Calculated properties

| compound | symmetry | system | method | remark | result |
|---|---|---|---|---|---|
| gallium nitride (GaN) | - | H-N pair (H_{i}–N_{i}), q = 0, point group C1 | r2SCAN | - | bond length H-N (at the defect) 1.025 Å; distance H···N (to the nearest acceptor that the defect's H faces) 2.106 Å; bond length N-N (at the defect) 1.439 Å; net spin moment 0 μB |
| beta-Si3N4 | P63/m | P on Si's site next to interstitial H, charge -2, C1 symmetry | PBEsol at r2SCAN's lattice | - | bond length H-N (at the defect) 1.044 Å; distance H···N (to the nearest acceptor that the defect's H faces) 1.938 Å |
| aluminum nitride (AlN) | - | vacancy-H pair (V_{Al}–H_{i}), charge state 0, Cs symmetry | HSE06 at r2SCAN's lattice | the ground state's spin is unsure | bond length H-N (at the defect) 1.026 Å; distance H···N (to the nearest acceptor that the defect's H faces) 2.429 Å |